Simulation summary

[PBEsol] Hg3SeTe2 (I-4m2, No. 119): energy of formation = -0.15 eV/atom